| Formula | Space group | Functional | Remark | Magnetic moment per atom [Bohr magnetons per atom] |
|---|---|---|---|---|
| CsCl-type TiBe | - | DFT (PBEsol) | - | 0.00 |
| MgB2C2 | Cmce, #64 | r2SCAN+rVV10 | - | 0.00 |
| RbAlO2 | Fd-3m, #227 | r2SCAN meta-GGA | - | 0.00 |
| Tb3Cu20Sb11 | F-43m, #216 | r2SCAN meta-GGA | 4f moments left out | 0.00 |
| Li4Ba3Sn8 | C2/m, #12 | r2SCAN+rVV10 | - | 0.00 |
| Hf3TiC4 | R-3m, #166 | r2SCAN meta-GGA | - | 0.00 |
| CaSc5Pd6 | Cmmm, #65 | r2SCAN meta-GGA | - | 0.00 |
| CdNiFe4O8 | R3m | r2SCAN+U | - | 0.86 |
| NiAs-type CoSb | P63/mmc, #194 | r2SCAN+rVV10 | - | 0.00 |
| Ca3Ni3Zn | Cmcm, #63 | r2SCAN+rVV10 | - | 0.00 |
| Bi7O5F11 | C2, #5 | r2SCAN meta-GGA | - | 0.00 |
| TlGaTe2 | I4/mcm, #140 | r2SCAN+rVV10 | - | 0.00 |
| Hf12Sn3NbO32 | P1, #1 | r2SCAN meta-GGA | the magnetic order is undecided | 0.02 |
| Ga2S3 | R-3m, #166 | r2SCAN+rVV10 | - | 0.00 |
| SnO | Cmcm, #63 | r2SCAN+rVV10 | - | 0.00 |
| NaLiBi2 | P4/mmm, #123 | r2SCAN meta-GGA | - | 0.00 |
| Pb7Ni8SiI8O48 | P1 | HSE06 hybrid DFT | the magnetic order is undecided | 0.03 |
| ThPtSi | I41md, #109 | r2SCAN meta-GGA | - | 0.00 |
| CaGe3O4 | P-62c | r2SCAN meta-GGA | - | 0.00 |
| Cu2CdGeS4 | I-42m | r2SCAN meta-GGA | - | 0.00 |
| NbPt | Pmma | DFT (PBEsol) | - | 0.00 |
| Gd3GaO | Pnma, #62 | r2SCAN meta-GGA | - | 4.60 |
| La17Sc6SbO36 | P1 | HSE06 hybrid DFT | - | 0.00 |
| Pd4Pt4Ag | I4/mmm | r2SCAN meta-GGA | - | 0.00 |
| La2C | R-3m, #166 | r2SCAN+rVV10 | - | 0.00 |
| BaBi2 | Cmcm, #63 | r2SCAN+rVV10 | - | 0.00 |
| V2Fe7 | P-3m1 | r2SCAN meta-GGA | - | 1.47 |
| Ag16Al8B8SeS31 | P1, #1 | B3LYP | - | 0.00 |
| HfIn31Sn16S16 | P2 | r2SCAN+rVV10 | the magnetic order is undecided | 0.00 |
| Cs2FeO4 | Pnma | r2SCAN meta-GGA | the magnetic order is undecided | 0.00 |
| Pt3In2Bi | P6/mmm | r2SCAN+rVV10 | - | 0.00 |
| ZnNi9O10 | P-1, #2 | r2SCAN+U+rVV10 | - | 0.10 |